Simulation summary

When a Ga atom (bonded to 5 O; to 4 O without the defect; 2.75 Å from the defect) at an O vacancy (charge +2; the missing O was bonded to 1 In and 2 Ga; nearest metals In at 2.0 Å, Ga at 2.7 Å, Ga at 3.0 Å, Ga at 3.2 Å and Ga at 3.7 Å) in reduced-density amorphous InGaZnO$_{4}$ (ρ = 4.75 g cm⁻³) is calculated with LAK on r²SCAN geometries (remark: such values missed their lab check; a learned potential made the glass; includes a lasting rearrangement of the glass), the ⁷¹Ga quadrupolar coupling constant C_Q is -15.1 MHz.
When the band of the symmetric Si-F stretch of F bonded to Si (one mode per cell) on amorphous SiO2 with 4.1 F per nm² (1.5 nm² cell) is calculated with rev-vdW-DF2 (remark: one small patch, and a learned potential made the glass), the average length of the bonds undergoing the stretching vibration is 1.591 Å.